We ran r²SCAN on HSE06 geometries on Zn on Si's site in 3C-SiC in F-43m (3C polytype, charge -1, spin 1/2, about C3v symmetry, nucleus: Si with 4 C at 1.86 to 1.90 Å, 1.86 Å from the atom with the most spin, mean of 3 alike) (remark: the isotropic part lacks core polarization) and found that its isotropic ²⁹Si hyperfine coupling a is 23.3 MHz and its axial ²⁹Si hyperfine coupling b (A∥ = a + 2b) is 0.50 MHz.
When a complex of a substitutional Au atom and the vanadium interstitial in diamond cubic Si (charge +2, spin 1, about C2v symmetry, nucleus: Si with 4 Si at 2.35 to 2.36 Å, 4.8 Å from the atom with the most spin, mean of 2 alike) is calculated with r²SCAN on HSE06 geometries (remark: the isotropic part lacks core polarization), the isotropic ²⁹Si hyperfine coupling a is -9.32 MHz and the axial ²⁹Si hyperfine coupling b (A∥ = a + 2b) is 0.66 MHz.
We ran PBEsol on HSE06 geometries on a Co-on-Hf substitution (Co_Hf) in hafnon (HfSiO₄) (charge -2, spin 3/2, about Cs symmetry, nucleus: Si with 4 O at 1.60 to 1.63 Å, 3.49 Å from the atom with the most spin) (remark: the isotropic part lacks core polarization) and found that its isotropic ²⁹Si hyperfine coupling a is -4.21 MHz and its axial ²⁹Si hyperfine coupling b (A∥ = a + 2b) is -0.60 MHz.
We ran DD-PBE0 on HSE06 geometries on the Al-Zr pair (Al_Si–Zr_Si) in α-quartz SiO₂ (charge 0, spin 1/2, about C1 symmetry, nucleus: Si with 4 O at 1.60 to 1.62 Å, 3.46 Å from the atom with the most spin) (remark: HSE06, which gave the structure, may spread the hole too far; the isotropic part lacks core polarization) and found that its isotropic ²⁹Si hyperfine coupling a is 7.84 MHz and its axial ²⁹Si hyperfine coupling b (A∥ = a + 2b) is -0.58 MHz.
We ran DD-PBE0 on HSE06 geometries on the vanadium interstitial in zinc blende SiGe (an ordered alloy, charge 0, spin 1/2, about C3v symmetry, nucleus: Si with 4 Ge at 2.40 Å, 8.21 Å from the atom with the most spin, mean of 6 alike) (remark: the ground state is unsure; the isotropic part lacks core polarization) and found that its isotropic ²⁹Si hyperfine coupling a is 3.65 MHz and its axial ²⁹Si hyperfine coupling b (A∥ = a + 2b) is 0.10 MHz.